{"formula": "bilayer of α-In2Se3 (fourfold side down) on α-In2Se3 (fourfold side up) in AcBbA AbBcA stacking", "case": "at 0.5 GPa vertical pressure, sites listed from the bottom up, capitals for anions", "xc": "optB86b-vdW", "remark": "not checked against measurements; a layer's own planes slip at some shifts, so it may keep its form only by symmetry; sensitive to the choice of valence shells", "energy (enthalpy) relative to AcBbA BcCaB stacking [meV per unit cell]": 131.53, "perpendicular distance between facing atomic planes of neighbouring layers [angstrom]": 3.699}